DFT results

Crystal, Symmetry, System, Method, Remark, Result
Ta₄N₄SeS₃, "I4mm, #107", "neutral V_S center (next to 4 N, 4 S and 5 Ta), 24-atom simulation cell, with respect to the elemental phases", PBEsol, -, formation energy 1.7 eV
SnSi₆C, "P1, #1", "Al_Sn center, 1 out of 4", PBE, doubtful: it includes the strain energy of another functional's geometry, substitution energy -0.4 eV